Computed values

We ran optB88-vdW//rev-vdW-DF2 on atomic Cl adlayer on Al-terminated Al$_{3}$Ti(110) (1.4 nm² cell) (remark: not checked against measurements; the surface itself rearranges; at best metastable in rev-vdW-DF2; lies above a mixture of thinner and denser layers in rev-vdW-DF2) and found that its E$_{f}$ per adsorbate at 7.1 nm⁻² (average, referenced to Cl$_{2}$(g)) is -2.28 eV.
When a $\mathrm{Pt_{Hf}}$ center in HfZrO$_{4}$ (space group Pc, No. 7) (net spin 0 μB at charge -2 and 1 μB at charge -3, in a metastable form at charge -2) is calculated with r2SCAN (remark: it has rearranged away from the named sites; one charge is never the lowest (negative U); this method missed its lab check), the triple acceptor level (−2/−3) above E$_{v}$ is 3.24 eV and the triple acceptor level (−2/−3) below E$_{c}$ is 1.22 eV.
We ran CCSD(T)//ωB97X-D3(BJ) on the gas-phase dissociative electron attachment e⁻ + SeO2Cl2 → SeOCl2⁻ + O (remark: not checked against measurements) and found that its thermochemical reaction threshold ΔE(0 K) is -0.43 eV.
When gaseous TiOI2 (name: diiodooxotitanium) is calculated with ωB97M-V//ωB97X-D3(BJ) (remark: not checked against measurements; probably a little low, as the bonds to iodine come out too short), the vertical first electron affinity is 2.69 eV.
We ran HSE06 on r²SCAN geometries on an In atom (bonded to 6 O; 3.67 Å from the defect) at interstitial H (charge -1; as H on metal; nearest metals In at 1.9 Å, In at 2.0 Å, In at 2.8 Å, In at 2.8 Å and In at 3.3 Å) in In$_{2}$O$_{3}$ in the amorphous state (remark: such values missed their lab check, which had only other elements; a learned potential made the glass; usually not the lowest form at this charge) and found that its C_Q(¹¹⁵In) is -106 MHz.
We ran rev-vdW-DF2 on the Mo(CO)6* fragmentation step giving Mo(CO)5* + CO* on an Mo(111) slab and found that its Mo-C bond length in the transition state (breaking bond) is 2.49 Å, its magnitude of the imaginary frequency at the transition state in the rigid-slab approximation is 43 cm-1, its q$_{Bader}$(ads) at the TS is -3.22 e and its ZPE correction to E$_{a}$,fwd is -0.01 eV.
We ran HSE06+rVV10 on r²SCAN+rVV10 geometries on single Zr atom on defective monolayer h-BN (free-standing, single N vacancy) (where it lands from above, in a periodic sheet of 71 atoms) and found that its energy of the highest occupied state referenced to the atom-side vacuum level is -3.81 eV and its bottom empty electronic level, measured from the vacuum level on the side where the atom sits is -2.66 eV.
When the $\mathrm{v_{Zn}}$-$\mathrm{Sn_{Zn}}$ complex in wurtzite ZnO (space group P6$_{3}$mc, No. 186) (charge +1, spin 1/2, about C1 symmetry, nucleus: Zn with 4 O at 1.94 to 2.00 Å, 2.0 Å from the atom with the most spin) is calculated with HSE06, the zinc-67 nuclear quadrupole coupling constant (NQCC) is 15.9 MHz, the η$_{EFG}$ is 0.25, the spin density integrated over the atom's Voronoi cell is 0.006 electrons, the PAW-sphere s spin population of the atom is -0.005 electrons, the p-projected spin magnetization within the atom's PAW sphere is -0.006 electrons and the N$_{d}$↑ − N$_{d}$↓ in the atom's PAW sphere is 0.017 electrons.
We ran r2SCAN on an O atom (neighbours Ga at 1.81 Å (which has 3 O), Ga at 1.88 Å (4 O), In at 2.19 Å (5 O); 2.78 Å from the defect) at an O vacancy (charge +1; the missing O was bonded to 3 Ga; nearest metals Ga at 1.7 Å, Ga at 2.1 Å, Ga at 2.4 Å, Ga at 3.4 Å and In at 3.6 Å) in a-InGaZnO (In:Ga:Zn = 1:4:1) (remark: a learned potential made the glass; this form is never the stable one in HSE06) and found that its integrated s spin density within the atom's PAW sphere is 0.005 electrons and its p-projected spin density integrated over the atomic PAW sphere is 0.067 electrons.
When the etch step (*O)3SnF + H2O(g) → (*O)2SnF(OH)···*OH (H2O adding across the Sn-O back bond; Sn in place of the reacting Si atom) on hydroxylated α-cristobalite SiO$_{2}$(101) (4.9 OH/nm², single silanols) (1.63 nm² cell) is calculated with r²SCAN+rVV10 (remark: charges from the smooth valence density), the total Bader charge of the gas-derived atoms at the transition state is 0.08 e and the sum of the Bader charges of the atoms from the gas phase (products adsorbed) is 0.12 e.
We ran rev-vdW-DF2 on TiBr$_{4}$(ads) on TiSi$_{2}$(111) (C54 phase, Si termination) with a precoverage of 8.8 Si/nm² (1.36 nm² cell) (remark: this method missed its lab check on clean surfaces) and found that its adsorption energy E$_{ads}$ (negative = bound) is -0.67 eV.
We ran PBE0-D3(BJ) on r²SCAN+rVV10 geometries on the reaction Si-O + H2O → Si-OH + H-O of one molecule with one Si-O bond in CaMgSi$_{2}$O$_{6}$ in the amorphous state (at one 1.91 Å bond picked for a low product, with the attacked Si bonded to 5 O, and the leaving O to 2 Si and 1 Mg at angles of 93° and 138° to the bond) (remark: the same calculation in r2SCAN+rVV10 missed its lab check on reaction energies; a learned potential made the glass; other bonds change too; the search is unsure in glasses with a metal) and found that its Δ$_{r}$E relative to the infinitely separated molecule and glass, negative if exoergic is -1.01 eV.
We ran PBE0-D3(BJ)/SMD//B3LYP-D4 with no outer waters on the aqueous conversion of [Ti(C5H7O2)(OH)(H2O)3]²⁺ (octahedral, singlet, ligand bound by 2 carbonyl O) to [TiO(C5H8O2)(H2O)3]²⁺ (octahedral, singlet, ligand bound by 2 carbonyl O, protonated at C) (balanced by liquid water; ligand, in any protonation state: acetylacetonate) (remark: not checked against measurements) and found that its standard Gibbs energy difference (products − reactants) at 25 °C is 24.7 kJ/mol.
When CH$_{3}$CH$_{2}$CH$_{2}$CH$_{3}$_ads → CH$_{3}$CH$_{2}$CH$_{2}$CH$_{2}$_ads + H_ads on aluminum-terminated RuAl(100) is calculated with RPBE//rev-vdW-DF2 (remark: not checked against measurements), the reaction energy with each species adsorbed separately is 0.25 eV.
When an O atom (bonded to 2 In, 1 Ga and 1 Zn; 3.01 Å from the defect) at interstitial H (charge +1; as a hydroxyl; nearest metals Zn at 2.4 Å, Ga at 2.6 Å, Ga at 2.6 Å, In at 3.1 Å and Zn at 3.2 Å) in low-density a-InGaZnO$_{4}$ (ρ = 5.53 g/cm³) is calculated with r2SCAN (remark: such values missed their lab check; a learned potential made the glass), the ¹⁷O quadrupolar coupling constant C_Q is 3.07 MHz and the quadrupolar asymmetry is 0.77.
When a freestanding (010)-oriented monoclinic ZrO$_{2}$ (P21/c) thin film with a thickness of 6 cation layers (with 2 × (O added as a peroxide) on each face per 27 Å² cell) is calculated with r²SCAN+rVV10 (remark: not checked against measurements), the mean interplanar spacing of cation planes 1 and 2 over both film surfaces, indexed from each surface inwards is 2.375 Å, the mean interplanar spacing of cation planes 2 and 3 over both film surfaces, indexed from each surface inwards is 2.661 Å and the mean interplanar spacing of cation planes 3 and 4 over both film surfaces, indexed from each surface inwards is 2.602 Å.